Cu7Al3(510) slab (C2/m, monoclinic), slab: large / learned potential, on a structure that it relaxed and DFT didn't / adsorption energy of S by a learned potential, on a structure that it relaxed and DFT didn't -1.46 eV
Mn4Co5Zn(001) slab (P4/mmm, tetragonal), slab: large / learned potential, on a structure that it relaxed and DFT didn't / adsorption energy of S by a learned potential, on a structure that it relaxed and DFT didn't -3.04 eV